Calculated properties

r2SCAN+D3(BJ) gives MoSe2 in P-6m2 (at 4 GPa) a volume of 20 Å³ per atom.
r2SCAN predicts that AgCa in Pm-3m has an elastic constant C44 of 19.14 GPa, a Poisson's ratio (Hill average) of 0.315, a longitudinal speed of sound in a polycrystal of 3.589 km/s, a transverse speed of sound in a polycrystal of 1.864 km/s and an elastic Debye temperature of 212.3 K.